Simulation summary

## InBiSnS (space group R3m, rhombohedral)
PET-OMat-S (machine-learned potential) results
minimum optical phonon frequency ω_min at the Γ point (imaginary modes negative): 37.87 cm⁻¹

## Sr2EuAl (space group P4mm, tetragonal)
HISS results
minimum optical phonon frequency ω_min at the Γ point (imaginary modes negative): 52.31 cm⁻¹

## ScZrBi (space group I4/mmm)
HSE results
minimum optical phonon frequency ω_min at the Γ point (imaginary modes negative): 67.37 cm⁻¹

## ZnAl2SnO6 (space group P-3m1, trigonal)
SevenNet-0+D3(BJ) (machine-learned potential) results
minimum optical phonon frequency ω_min at the Γ point (imaginary modes negative): 47.29 cm⁻¹

## Sr2ZnO2Br2 (space group C2/m, monoclinic)
r2SCAN+D3(BJ)-ATM results
minimum optical phonon frequency ω_min at the Γ point (imaginary modes negative): 64.66 cm⁻¹
average ε∞: 3.528
orientationally averaged refractive index in the long-wavelength limit: 1.878

## Ba2Cu2CoO2S2 (space group I4/mmm), at 3 GPa
PET-OMat-S (machine-learned potential) results
remark: doubtful: it relaxed to a cell whose proportions differ from the given one's by over 8%
minimum optical phonon frequency ω_min at the Γ point (imaginary modes negative): 52.69 cm⁻¹

## Hg3CdSe2Te2 (space group Pmm2)
GGA-PBEsol results
minimum optical phonon frequency ω_min at the Γ point (imaginary modes negative): 19.31 cm⁻¹
orientation-averaged phonon thermal conductivity at 300 K: 0.739 W/(m·K)
κl,avg (300 K, no isotope scattering): 0.741 W/(m·K)

## monoclinic yttrium(III) oxide, shear strain of +1.12% between the [100] and [010] directions
r²SCAN results
minimum optical phonon frequency ω_min at the Γ point (imaginary modes negative): 92.00 cm⁻¹
average ε∞: 4.035
orientationally averaged refractive index in the long-wavelength limit: 2.009
measured: unstrained Y2O3 (B-type, C2/m): refractive index 1.97 (at 589 nm, only one index listed); unstrained Y2O3 (Ia-3): electronic permittivity 3.72 (square of refractive index)

## TiCu3 (space group Pmmn, orthorhombic), -1.5% strain applied along the [100] axis
GGA-PBEsol results
minimum optical phonon frequency ω_min at the Γ point (imaginary modes negative): 120.3 cm⁻¹

## CoNi3Cu2 (space group P2/m)
GGA-PBEsol results
minimum optical phonon frequency ω_min at the Γ point (imaginary modes negative): 119.3 cm⁻¹

## Cu2ZnSiS2Se2 (space group Fmm2, orthorhombic), under 6 GPa
HSE results
minimum optical phonon frequency ω_min at the Γ point (imaginary modes negative): 64.93 cm⁻¹

## RbAg3Se2 (space group P-3m1, trigonal)
r²SCAN results
minimum optical phonon frequency ω_min at the Γ point (imaginary modes negative): 42.59 cm⁻¹
orientation-averaged phonon thermal conductivity at 300 K: 0.611 W/(m·K)
κL perpendicular to c at 300 K: 0.771 W/(m·K)
lattice contribution to the c-axis thermal conductivity at 300 K: 0.291 W/(m·K)
κl,avg (300 K, no isotope scattering): 0.612 W/(m·K)